First-principles data

B2 O5 W1 (P2_1/c); r2SCAN+U; site magnetic moment (max.): 0.97 Bohr magnetons; magnetic polarization J: 0.00 T; ferromagnetic stabilization energy relative to the lowest competing magnetic order: -1 meV per magnetic atom
Cu2 Fe1 O7 Sc3 (R3m); r2SCAN+U; formation enthalpy: -2.72 eV per atom